Computed values

- tetragonal BaIn2Te4 (I422): r2SCAN+rVV10 formation energy -0.9 eV/atom